Formula & Space group & Case & Functional & Remark & Result \\
\hline
Zn$_4$Pt$_5$Sc & P4/mmm, tetragonal & (110) face, 6.1 Å slab & PET-OMAD-S (machine-learned potential) & - & surface energy 1.53 J/m² \\
Rb$_6$AsBi & P-6m2, hexagonal & - & r²SCAN+rVV10 & doubtful: the gap is so narrow that the bands may be crossed or inverted & computed band gap 0.09 eV \\
In$_4$Ag & I4/m, tetragonal & (110) face, 14.6 Å slab & r2SCAN & doubtful: the cells may differ in a second way, such as a distortion that only some of them made, so their differences needn't come from the stated change & surface energy 0.42 J/m² \\
two-layer pseudowollastonite (calcium metasilicate) & - & scandium substitutional on calcium (site 1 of 2), substituted fraction x = 1/6 & PBEsol & doubtful: the moment doesn't fit the electron count, so bands are partly filled on this k-mesh & net spin moment of the cell 0.882 μB; largest spin moment on one atom 0.436 μB \\